Within r²SCAN+rVV10, the reaction Zn (adatom) + Ga (top layer) → Zn (top layer) + Ga (adatom) (incorporation of an adatom) on clean GaSb(110) surface (cell cross-section 1.58 nm² parallel to the surface) is found to have an average Zn–host bond length for Zn in the top layer of 2.65 Å.
A C atom (bonded to 3 C) of intact adsorbed Ru(EtCp)2 on bare (010) surface of NiSi (space group Pnma, b < a and b < c) (θ = 0.44 nm⁻²) was studied in r²SCAN ΔSCF on r²SCAN+rVV10 geometries (remark: not checked against measurements; the thin slab distorts; the surface is metastable, as it has a lower form; partly dissociated, with a bond stretched by over 18%), where its core-level C 1s binding-energy shift (relative to C bonded to 3 C and Ru in gaseous Ru(EtCp)2, after adding the adsorbate-free surface's work function) equals -1.18 eV, its initial-state part of the C 1s shift (relative to C bonded to 3 C and Ru in gaseous Ru(EtCp)2, after adding the adsorbate-free surface's work function) equals 1.08 eV and its final-state (screening) part of the C 1s shift (relative to C bonded to 3 C and Ru in gaseous Ru(EtCp)2, after adding the adsorbate-free surface's work function) equals -2.26 eV.